Computed values

[rVV10] 2H-niobium(IV) selenide, substitutional Br on the Se site, substituted fraction x = 1/16: near-Fermi-level density of states (DOS, window half-width ≈ 0.4 eV) = 0.660 states/eV per atom
[DFT-PBEsol] Bi2Te2S [P-1], neutral Te-on-Bi antisite (6-fold site), 30-atom cell, from the pure elements (remark: doubtful): ΔEf = 0.61 eV
[DFT-PBEsol] Sc2CrSbO8 [Cmmm], neutral Li interstitial, 24-atom cell (remark: doubtful): calculated largest eigenvalue gap in the neighborhood of the Fermi level = 0.559 eV
[SOGGA] Ba3Ni2RuIr3As6 [F222] (remark: doubtful: it includes the strain energy of another functional's geometry): ΔEf = -0.63 eV/atom
[DFT-HSE06] elemental silicon [#11], (100)-oriented surface, H-capped slab of thickness 14.2 Å: calculated smallest direct gap = 1.454 eV, E_surf with the bulk solid and H2 molecules as reference states = 0.077 J/m²; vs lab value: bulk Si (Fd-3m): smallest direct gap = 3.5 eV (298 K, at zone centre)
[HSE12] NbW2Mo5 [I4/mmm], neutral W vacancy, 32-atom cell: near-Fermi-level density of states (DOS, window half-width ≈ 0.4 eV) = 0.441 states/eV per atom
[rSCAN] Y3ZnAl2 [#164]: near-Fermi-level density of states (DOS, window half-width ≈ 0.4 eV) = 0.492 states/eV per atom
[DFT-r2SCAN] LuBiO4 [#15], substitutional N on the O site (3-fold site), substituted fraction x = 1/16: substitution energy = 4.79 eV
[MACE-MPA-0 (machine-learned potential)] PtAgBi2O6 [R3], neutral B interstitial, 30-atom cell, from the pure elements: ΔEf = -2.95 eV
[DFT-PBEsol] CsHg2TlSe4 [I222]: atomic volume = 33.5 Å³ per atom
[HISS] ScSnF5 [C2/c]: calculated largest eigenvalue gap in the neighborhood of the Fermi level = 5.500 eV, calculated energy of the lowest unoccupied state relative to the highest occupied state = 5.500 eV
[PET-OMat-S (machine-learned potential)] TaPt2Ni [#59]: arithmetic mean of the Voigt and Reuss shear moduli = 98.05 GPa, E_VRH = 259.8 GPa, Hill-averaged Poisson ratio = 0.325, longitudinal sound velocity vl (polycrystalline) = 4.616 km s⁻¹, S-wave velocity of the polycrystalline material = 2.352 km s⁻¹, Debye characteristic temperature from elastic data = 319.9 K
[SCAN+rVV10] Ga3NAsSb [#44], (100)-oriented surface, 7.5 Å thick film: near-Fermi-level density of states (DOS, window half-width ≈ 0.2 eV) = 0.133 states/eV per atom
[DFT-HSE06] Zr3O2 [R-3c], (10-11) surface, 9.2 Å film (remark: doubtful: it includes the strain energy of another functional's geometry): surface energy = 1.75 J/m²
[DFT-HSE06] Sc4TiN5 [#139]: near-Fermi-level density of states (DOS, window half-width ≈ 0.4 eV) = 0.122 states/eV per atom
[DFT-PBEsol] Sr10Si10O [#12], neutral N interstitial, relative to the pure elements, supercell of 42 atoms: ΔEf = -1.12 eV
[DFT-r2SCAN] Cs5CuBi2 [#166], (10-10)-oriented surface, 5.6 Å thick film: work function φ = 1.62 eV
[HSE06+D3(BJ)] gallium(II) selenide [#187], substitutional In on the Se site (site 2 of 2), substituted fraction x = 1/16: calculated energy of the lowest unoccupied state relative to the highest occupied state = 0.000 eV
[HISS] MnFeNiGa [#216], (110)-oriented surface, 8.0 Å thick film: near-Fermi-level density of states (DOS, window half-width ≈ 0.2 eV) = 0.129 states/eV per atom, spin polarisation in the vicinity of the Fermi level = 90.76 %, maximum local spin moment = 4.140 Bohr magnetons
[DFT-PBEsol] Co2GaGe2 [#164] (remark: without LO-TO splitting): highest-frequency Γ mode without LO–TO splitting = 308 cm^-1
[DFT-HSE06] Mg2FeCo3 [R-3m], Zn substituting for Co, 1 in 12 (remark: doubtful: the cell isn't fully relaxed): near-Fermi-level density of states (DOS, window half-width ≈ 0.4 eV) = 0.309 states/eV per atom, spin polarisation in the vicinity of the Fermi level = -9.37 %, cell spin magnetic moment = 32.21 Bohr magnetons, maximum local spin moment = 3.227 Bohr magnetons
[HISS] ordered Zr0.5Ti1.5VC3 [#12]: near-Fermi-level density of states (DOS, window half-width ≈ 0.4 eV) = 0.238 states/eV per atom
[PET-MAD-S 1.6 (machine-learned potential)] ordered GeS0.25Se0.75 [#4], substitutional Sb on the Se site (site 1 of 3), substituted fraction x = 1/12 (remark: doubtful: it includes the strain energy of another functional's geometry): substitution energy = 1.53 eV
[DFT-r2SCAN] UCuC2 [P4/nmm], (100) surface, 3.5 Å film: magnetic moment = 0.51 μ_B/atom